## isolated Cr adatom on Ag(100)
r2SCAN+rVV10 results
distance to the nearest Ag atom (at the easiest hop's saddle): 2.65 Å
height above the clean surface's outermost atom (at the easiest hop's saddle): 2.12 Å
Bader charge (at the easiest hop's saddle): 0.41 e
magnitude of its Hirshfeld spin moment (at the easiest hop's saddle): 4.94 μB